First-principles data

Compound; Space group; System; Theory; Remark; Result
gaseous PtH(CH2CHCH2)2(CH3O); -; -; ωB97X-D3(BJ); a species has a lower, rearranged form; dipole moment 3.71 D
hydroxylated wurtzite ZnO(10-10) with 3.0 terminal OH, 3.0 bridging OH and 3.0 H2O per nm²; -; "surface O atom (bonded to H and Zn, and to Hf of the adsorbate; donating an H bond to O; level with the adsorbate-free surface's top heavy atom) beside reacted Hf(NMe2)4 (turned into C8H25HfN4 (with H from the slab, on O)), surface coverage 0.75 nm⁻²"; r2SCAN on r2SCAN+rVV10 geometries; other products may be lower; "Bader charge of O (ground state) -1.36 e; Bader charge of O (with the core hole, counting its charge) -0.83 e"
amorphous GeSe; -; reaction Ge-Se + HCl → Ge-Cl + H-Se of one molecule with one Ge-Se bond, at one 2.55 Å bond picked for a low transition state, with the attacked Ge bonded to 2 Se, and the leaving Se to 2 Ge at an angle of 107° to the bond; r2SCAN on r2SCAN+rVV10 geometries; "not checked against measurements; a learned potential made the glass"; energy of the molecule beside the bond before it reacts (relative to the free gas and the empty glass) 0.34 eV
TaN; P-6m2; cleavage fracture on a (10-10) plane decorated with S_N substitutional defects, WC-type structure, 2.95 S per nm² or 1 per 4 primitive surface cells, neutral cell, cleaved between planes 1.70 Å apart, N-terminated on one side and Ta-terminated on the other; r²SCAN; "not checked against measurements; r2SCAN probably overstates the clean faces' magnetism; the clean faces are a reconstruction, which may need heat to form"; "change in the relaxed work of separation per S atom (its segregation energy from the crystal to the new surface, negative if it embrittles) -3.63 eV; relative change in the relaxed work of separation (from the pure crystal's) -41.2 %; relaxed work of separation (both faces together) 2.45 J/m²"
amorphous ternary oxide containing indium and zinc in a mole ratio of 1 to 2; -; O atom (bonded to 1 In and 3 Zn at 1.94 to 2.18 Å), defect-free, melt-quenched sample 6; r²SCAN; "such values missed their lab check; a learned potential made the glass"; "quadrupole coupling C_Q of ¹⁷O 2.70 MHz; field-gradient asymmetry η 0.76"
trigonal YOF; -; Ag incorporated on the Y sublattice (AgY); r2SCAN with HSE06 band edges; "less sure for a partly filled d or f shell; a lower state may be missing; an unsure finite-size correction; the carriers may be the host's own; a charge may not be stable; the host's gap may be too narrow"; "transition level above valence band (-2/-4) 6.33 eV; transition level below conduction band (-2/-4) 0.31 eV"
elementary step AlH2Cl* + * → AlHCl* + H* on NiAl(100) with Al termination; -; -; optB88-vdW//rev-vdW-DF2; this method puts whole depositions too far uphill; reaction energy (each species adsorbed separately) -0.17 eV
vacant O site in amorphous In–Zn oxide (In:Zn = 2:1); -; mean value over the sites; HSE06 + transition-state theory with r2SCAN prefactors; "a learned potential made the glass; not checked against measurements"; "log10 of the lowest-barrier hop's rate per second (charge +2, the vacancy moves, at 100 °C) 3.9; log10 of the lowest-barrier hop's rate per second (charge +2, the vacancy moves, at 250 °C) 6.6"
GaN; -; Si incorporated on the N sublattice (SiN), neutral spin-1/2 center, direction-averaged; PBEsol (partly with r2SCAN force constants) + T-matrix and Boltzmann transport; "the same calculation in r2SCAN missed its lab check; leaves out scattering by the defect's spin or reorientation; the change in the bonds probably reaches beyond the atoms calculated; from a small supercell, whose images affect the defect strongly"; "lattice thermal conductivity at 300 K (1e17 defects/cm³) 224 W/(m K); lattice thermal conductivity at 300 K (1e18 defects/cm³) 216 W/(m K); lattice thermal conductivity at 300 K (1e19 defects/cm³) 169 W/(m K); lattice thermal conductivity at 300 K (1e20 defects/cm³) 75.9 W/(m K)"
a-InGaZnO (In:Ga:Zn = 1:1:4); -; "O atom (of a hydroxyl; neighbours Ga at 1.87 Å (which has 4 O), Ga at 1.94 Å (5 O); H at 0.990 Å; 0.99 Å from the defect) at interstitial H (charge +1; as a hydroxyl; nearest metals Zn at 2.3 Å, Ga at 2.4 Å, Zn at 2.5 Å, Ga at 2.6 Å and Zn at 3.1 Å), 1 eV broadening, energies calibrated against the measured ZnO peak"; r2SCAN with half a core hole; "such values missed their lab check; a learned potential made the glass; includes a lasting rearrangement of the glass"; "onset of the O K-edge absorption (where the cross-section reaches 0.25 Mb) 534.19 eV; centroid of the O K-edge absorption (over 528 to 548 eV) 540.62 eV; peak energy of the O K-edge absorption (1st of 2 peaks) 537.0 eV; peak energy of the O K-edge absorption (2nd of 2 peaks) 540.6 eV"
CaMgSi2O6 glass; -; one triplet O2 molecule, at one cell's bottleneck, in a ring of 2 Ca, 4 Si and 6 O atoms, centred 1.47 Å from the nearest atom of the undisturbed glass, closest contact O to O 2.34 Å, at the transition state; r2SCAN+rVV10; "a learned potential made the glass; bonds of the glass change; the search can miss sites where the gas takes an electron or reacts"; "harmonic wavenumber of the guest with the glass held still (highest mode) 1480 cm-1; harmonic wavenumber of the guest with the glass held still (2nd highest mode) 300 cm-1; harmonic wavenumber of the guest with the glass held still (3rd highest mode) 290 cm-1; harmonic wavenumber of the guest with the glass held still (4th highest mode) 160 cm-1; harmonic wavenumber of the guest with the glass held still (5th highest mode) 100 cm-1"
zinc-blende Si0.5Ge0.5; F-43m; Sn–F complex (Sn_Ge–F_i), an ordered alloy, charge -1, C3v symmetry, atom: the defect's F, with 1 Si as neighbours; r²SCAN; may depend on the cell's size and k-points; "single-atom (Einstein) wavenumber (stiffest axis, with all other atoms held) 341 cm-1; single-atom (Einstein) wavenumber (middle axis, with all other atoms held) 252 cm-1; single-atom (Einstein) wavenumber (softest axis, with all other atoms held) 251 cm-1"